We ran r²SCAN on Y₂Rh₂Al₃ (C2/m) and found that its mean atomic volume is 19.0 Å³ per atom.

When Rb₄CoO₄ (P-1) is calculated with r2SCAN+U, the mean atomic volume is 20.9 Å³ per atom.

When K₃Ag₂HgF₉ (C2/m) is calculated with r²SCAN, the mean atomic volume is 16.6 Å³ per atom.

We ran r2SCAN+rVV10 on Li₂MgUTe₄ (P2/m) and found that its mean atomic volume is 27.5 Å³ per atom.

When Sc₆SbSe₂S₃ (C2/m) is calculated with r²SCAN, the mean atomic volume is 19.8 Å³ per atom.

We ran r²SCAN on CaYCuS3 (Cmcm) and found that its mean atomic volume is 20.6 Å³ per atom.

We ran r²SCAN on BaIn4Ga2 (Cmmm) and found that its mean atomic volume is 26.5 Å³ per atom.

We ran r²SCAN on YMgRh (P-62m) and found that its mean atomic volume is 20.6 Å³ per atom.

We ran r2SCAN+rVV10 on K₂LiScCl₆ (P2₁/c) and found that its mean atomic volume is 24.1 Å³ per atom.

We ran r2SCAN+rVV10 on C17H15NS (P21) and found that its mean atomic volume is 9.6 Å³ per atom.

When Sc(NO3)3 (P21/c) is calculated with r2SCAN+rVV10, the mean atomic volume is 11.1 Å³ per atom.

When AgAlCl₄ (silver tetrachloroaluminate) (I-4) is calculated with r2SCAN+rVV10, the mean atomic volume is 26.5 Å³ per atom.